compound, symmetry, system, theory, result
Br3Cs2I3Mg2, #187, "neutral Cs-site vacancy (site 1 of 2), supercell size: 30 atoms", LAK, net spin magnetization integrated over the cell 1 Bohr magnetons; max. atomic spin moment ms 0.085 Bohr magnetons
CoNi2Si6, #71, "(001) surface, 5.7 Å thick", PBEsol, electron work function 5.05 eV
IrSbTe, #29, -, revPBE, computed smallest valence-to-conduction band gap at the same k-point 0.901 eV
Ni2Pd, #164, "(10-10) surface, 11.4 Å thick", MEAM (force field), surface energy per unit area 1.55 J/m2